Simulation summary

| crystal | method | density [g/cm³] | energy above competing phases [meV/atom] | measured |
|---|---|---|---|---|
| elpasolite dipotassium sodium hexafluoroaluminate | r2SCAN+U | 3.04 | -47 | density = 2.99 g/cm³ (elpasolite, given as specific gravity) |